Within PBEsol+SOC, Hf3Pb (Pm-3m) is found to have a DOS near E_F (about ±0.2 eV) of 1.036 states/eV per atom.
CuScO3 (R-3c) (on the lattice of GdCuO3) was studied in r2SCAN meta-GGA, where its DOS near E_F (about ±0.2 eV) equals 0.290 states/eV per atom.
Within OFR2, Mo5Ta3 (Imm2) (+1% biaxial strain in the (100) plane) is found to have a DOS near E_F (about ±0.2 eV) of 0.516 states/eV per atom.
Within PBEsol+SOC, MnGeS4 (C2/m) is found to have a DOS near E_F (about ±0.2 eV) of 0.277 states/eV per atom, a largest local magnetic moment (spin contribution) of 2.790 μB and a largest orbital moment magnitude on any atom of 0.003 μB.
Cu2Ni7 (P-62m) was studied in SCAN+rVV10, where its DOS near E_F (about ±0.2 eV) equals 0.794 states/eV per atom, its spin polarization near E_F equals -64.61 % and its largest local magnetic moment (spin contribution) equals 0.742 μB.
CrMo8 (I4/mmm) (+2% biaxial strain in the (001) plane, other dimensions held) was studied in r2SCAN+rVV10, where its DOS near E_F (about ±0.2 eV) equals 0.590 states/eV per atom, its energy difference ΔE with respect to the unstrained lattice equals 23.99 meV per atom and its direction-averaged in-plane stress σ_ip (positive for tension) equals 12.07 GPa.
NiRhTa4 (I422) (on the lattice of Ta4RhSn) was studied in HSE06 hybrid DFT, where its DOS near E_F (about ±0.2 eV) equals 0.717 states/eV per atom.
NbSi (Cmmm) was studied in r2SCAN+rVV10, where its DOS near E_F (about ±0.2 eV) equals 0.480 states/eV per atom and its mean Fermi velocity ⟨v_F⟩ equals 7.833 10⁵ m/s.
LaCa3Se4 (Cmmm) (-0.75% uniaxial strain along [010]) was studied in vdW-DF-cx, where its DOS near E_F (about ±0.2 eV) equals 0.281 states/eV per atom.
GaCu2AuHf4 (R-3m) was studied in vdW-DF, where its DOS near E_F (about ±0.2 eV) equals 0.939 states/eV per atom.
Within PBEsol+SOC, Ni7Ta (I4/mmm) is found to have a DOS near E_F (about ±0.2 eV) of 1.232 states/eV per atom.
Sr2PtAl (R3m) (+2.4% biaxial strain in the (0001) plane) was studied in mBEEF, where its DOS near E_F (about ±0.2 eV) equals 0.822 states/eV per atom, its mean Fermi velocity ⟨v_F⟩ equals 4.432 10⁵ m/s and its direction-averaged in-plane stress σ_ip (positive for tension) equals 1.588 GPa.
Sn2WS5Se (Cm) was studied in TM, where its DOS near E_F (about ±0.2 eV) equals 0.246 states/eV per atom.
Mg5Na (P6/mmm) (on the lattice of SrMg5) was studied in LDA+U, where its DOS near E_F (about ±0.2 eV) equals 0.435 states/eV per atom.
Within SCAN, HgGaSe2 (I4/mcm) is found to have a DOS near E_F (about ±0.2 eV) of 0.455 states/eV per atom.
Within r2SCAN meta-GGA, AlCu3Pt4 (I4/mmm) (-2% biaxial strain in the (001) plane) is found to have a DOS near E_F (about ±0.2 eV) of 0.396 states/eV per atom, an energy difference ΔE with respect to the unstrained lattice of 5.095 meV per atom and a direction-averaged in-plane stress σ_ip (positive for tension) of -3.458 GPa.
Within r2SCAN meta-GGA, PdTa5 (C2/m) is found to have a DOS near E_F (about ±0.2 eV) of 0.699 states/eV per atom.
Cu3PtNi (Imm2) was studied in r2SCAN+rVV10, where its DOS near E_F (about ±0.2 eV) equals 0.791 states/eV per atom.
RuCo2NiAl4 (P4/mmm) (-2.4% biaxial strain in the (100) plane) was studied in r2SCAN meta-GGA, where its DOS near E_F (about ±0.2 eV) equals 0.327 states/eV per atom, its spin polarization near E_F equals 18.33 % and its largest local magnetic moment (spin contribution) equals 0.573 μB.
Within r2SCAN meta-GGA, CaAu4Sn (F-43m) is found to have a DOS near E_F (about ±0.2 eV) of 0.209 states/eV per atom.
Within GGA-PBEsol, Pt2WS4Te2 (C2/m) (remark: doubtful: a missing or small moment may come from starting with too little spin, or none) is found to have a DOS near E_F (about ±0.2 eV) of 0.687 states/eV per atom.
V2NbTiN4 (P4/mmm) was studied in GGA-PBEsol, where its DOS near E_F (about ±0.2 eV) equals 0.703 states/eV per atom.
Within HSE06 hybrid DFT, Cu3TaZr2 (P4/mmm) (remark: doubtful: the cells may be in different spin or electronic states, so their differences needn't come from the stated change) is found to have a DOS near E_F (about ±0.2 eV) of 0.856 states/eV per atom.
Within SCAN, Y3Au2Ag3 (P-62m) is found to have a DOS near E_F (about ±0.2 eV) of 0.531 states/eV per atom.
Within r2SCAN meta-GGA, SnNbAs (P4/nmm) (on the lattice of NbGeAs) is found to have a DOS near E_F (about ±0.2 eV) of 0.269 states/eV per atom.
Within r2SCAN+SOC, InCo (Pm-3m) is found to have a DOS near E_F (about ±0.2 eV) of 0.613 states/eV per atom, a largest local magnetic moment (spin contribution) of 0.925 μB and a largest orbital moment magnitude on any atom of 0.039 μB.
ScSi2 (scandium disilicide) (Cmcm) was studied in HSE06 hybrid DFT, where its DOS near E_F (about ±0.2 eV) equals 0.302 states/eV per atom.
Nb4W5 (P-3m1) was studied in r2SCAN meta-GGA, where its DOS near E_F (about ±0.2 eV) equals 0.544 states/eV per atom, its Voigt–Reuss–Hill shear modulus equals 92.42 GPa, its aggregate Young's modulus Y (VRH) equals 246.7 GPa, its elastic constant C11 equals 366.8 GPa, its elastic constant C12 equals 194.2 GPa and its elastic constant C13 equals 189.7 GPa.
Zr2GaB (R-3m) (+0.5% biaxial strain in the (11-20) plane) was studied in HSE06 hybrid DFT, where its DOS near E_F (about ±0.2 eV) equals 0.405 states/eV per atom and its mean Fermi velocity ⟨v_F⟩ equals 5.138 10⁵ m/s.
NiScC2 (P4/nmm) was studied in GGA-PBEsol, where its DOS near E_F (about ±0.2 eV) equals 0.424 states/eV per atom, its Voigt–Reuss–Hill shear modulus equals 102.7 GPa, its aggregate Young's modulus Y (VRH) equals 263.2 GPa, its elastic constant C11 equals 323.3 GPa, its elastic constant C12 equals 152.6 GPa and its elastic constant C13 equals 108.1 GPa.
CuNiCo2 (P2_1/m) was studied in r2SCAN meta-GGA, where its DOS near E_F (about ±0.2 eV) equals 0.883 states/eV per atom, its spin polarization near E_F equals -66.67 % and its largest local magnetic moment (spin contribution) equals 1.960 μB.
Within MS-PBEl, Ag3Au2 (P2/m) (remark: doubtful: the k-mesh, or the interpolation on it, may be too coarse) is found to have a DOS near E_F (about ±0.2 eV) of 0.247 states/eV per atom.